When H2 on Ru(0001) with 2.9 preadsorbed CH2CHCH2 per nm² (supercell area of 1.02 nm²) is calculated with rev-vdW-DF2, the shortest H–Ru bond length between adsorbate and surface is 1.72 Å and the r(H–H) within the adsorbate is 0.94 Å.